Simulation summary

r2SCAN+rVV10 gives HfCp(NMe2)3 adsorbed on bare Ru(0001) (molecular adsorption, coverage 0.99 nm⁻²) a shortest bond from adsorbate N to surface Ru of 2.20 Å, a largest change in Hf-N bond length on adsorption of 0.137 Å, a largest change in Hf-C bond length on adsorption of 0.131 Å and a largest change in C-H bond length on adsorption of 0.024 Å.
r2SCAN+rVV10 gives Hf(NEtMe)4 adsorbed on bare RuO2(110) (coverage 0.85 per nm², intact) (remark: partly dissociated, with a bond stretched by over 18%; the slab's magnetism is unchecked; the slab's magnetism is probably much exaggerated; at best metastable, as a reacted form is lower in r2SCAN+rVV10) a shortest bond from adsorbate N to surface Ru of 2.17 Å, a shortest bond from adsorbate H to surface Ru of 2.05 Å, a shortest bond from adsorbate Hf to surface O of 2.00 Å, a largest change in Hf-N bond length on adsorption of 0.444 Å, a largest change in C-N bond length on adsorption of 0.035 Å and a largest change in C-H bond length on adsorption of 0.024 Å.